| Formula | System | Theory | Remark | Result |
|---|---|---|---|---|
| substitutional vanadium on an copper site in a-Cu50Ta50 | site average | PBEsol on r2SCAN geometries | not checked against measurements; a learned potential made the glass; only 1 site gave a value; sites were chosen for an easy hop of the host's atom | impurity–vacancy binding energy with a neighboring V_Cu (positive values mean attraction) -0.10 eV; energy barrier for hopping into an adjacent Cu vacancy 1.04 eV |
| amorphous Cu50Zr50 with one Cu atom replaced by Sn | site average | RPBE on r2SCAN geometries | not checked against measurements; a learned potential made the glass; only 1 site gave a value; sites were chosen for an easy hop of the host's atom | impurity–vacancy binding energy with a neighboring V_Cu (positive values mean attraction) 0.55 eV |